crystal, space group, case, functional, remark, result
Mg5PdZn, P4/mmm, -, HSE, -, volume 20.3 Å³ per atom
AlCu2BSe4, I-4, -, B3LYP, -, calculated smallest direct gap 2.973 eV
AlAgAu2, P4/mmm, -, r2SCAN+D3(BJ), doubtful, mean Fermi velocity 10.20 10⁵ m/s
orthorhombic CuSrO2, -, biaxially strained by -3% in the (010) plane, PET-OMAD-S (machine-learned potential), -, lowest optical phonon at the zone centre (negative if imaginary) 79.30 cm⁻¹
Nb4AsP3, C2, -, r²SCAN, -, calculated band gap 0.00 eV
CrB-type YSi, Cmcm, -, HISS, -, density of states within about 0.2 eV of the Fermi level 0.391 states/eV per atom; mean Fermi velocity 5.690 10⁵ m/s
In4NAs3, Amm2, -, PET-OMAD-S (machine-learned potential), without LO-TO splitting, top optical phonon 433 cm⁻¹
Pt4Si, I4/m, -, DFT-LDA, -, energy of formation -0.24 eV per atom
D03 Fe3Ga, Fm-3m, +6.75% shear strain between [001] and [110], GGA-PBEsol, -, net moment 1.47 μB per atom
HfTaRh6, P4/mmm, -, GGA-PBEsol, -, elastic constant C33 413.3 GPa; elastic constant C44 191.5 GPa; Poisson's ratio (Hill average) 0.264; longitudinal speed of sound in a polycrystal 5.789 km/s; transverse speed of sound in a polycrystal 3.276 km/s; elastic Debye temperature 445.0 K
Al3CoTi2, R-3m, -, r²SCAN, -, volume 14.6 Å³ per atom
CsAlTe2, I4/mcm, -, GW (G0W0@r2SCAN), -, calculated band gap 3.34 eV